When a free-standing (001) slab of tetragonal (P42/nmc) ZrO2 with 6 cation layers (hkl in the 3.6 × 3.6 × 5.2 Å cell setting, 2 HF/26 Å² adsorbed on each face) is calculated with LDA on r2SCAN+rVV10 geometries (remark: not checked against measurements; it may have no barrier to the lower form; only metastable), the surface energy (mean of both faces, relative to the crystal and free HF at 0 K) is -0.84 J/m2, the energy relative to the bulk monoclinic (P21/c) phase and free HF at 0 K is -170.8 meV per cation and the energy change from the bare film (per HF taken up, negative if favorable) is -2.019 eV. We ran PBEsol on r2SCAN+rVV10 geometries on a free-standing (101) film of 6 cation layers cut from tetragonal (P42/nmc) HfO2 (indexed on a 3.6 × 3.6 × 5.2 Å cell, bare) (remark: not checked against measurements) and found that its surface energy (mean of both faces) is 1.24 J/m2, its energy relative to the bulk monoclinic (P21/c) phase is 423.6 meV per cation, its energy of the crystal that it was cut from relative to the bulk monoclinic (P21/c) phase is 134.8 meV per cation and its magnitude of the difference between its faces' vacuum levels is 0.00 eV. We ran one-shot HSE06 on r2SCAN+rVV10 orbitals and geometries on a free-standing (101) slab of tetragonal (P42/nmc) Hf0.5Zr0.5O2 with 5 cation layers (Miller indices referred to a 3.6 × 3.6 × 5.2 Å cell, alternating Hf and Zr planes, 1 NH3 adsorbed per 45 Å² cell on each surface) (remark: not checked against measurements; it may have no barrier to the lower form; only metastable) and found that its surface energy (mean of both faces, relative to the crystal and free NH3 at 0 K) is 0.76 J/m2, its energy relative to the bulk monoclinic (P21/c) phase and free NH3 at 0 K is 340.4 meV per cation and its energy change from the bare film (per NH3 taken up, negative if favorable) is -1.175 eV. When a cubic GaN (100) slab model (rock salt, Fm-3m, 9 cation layers, no substrate) (clean slab) is calculated with r2SCAN+rVV10 (remark: not checked against measurements), the surface energy (mean of both faces) is 1.40 J/m2, the energy relative to the bulk wurtzite (P63mc) phase is 1040.7 meV per cation, the energy of the crystal that it was cut from relative to the bulk wurtzite (P63mc) phase is 867.8 meV per cation and the magnitude of the difference between its faces' vacuum levels is 0.00 eV.